With vdW-DF-C09, we obtain for K2SCl6 [Fm-3m] a calculated lowest direct bandgap of 2.063 eV.

Calculations on In2AlP2Sb [P3m1] with DFT-HSE06 (remark: doubtful) yield a calculated lowest direct bandgap of 0.206 eV.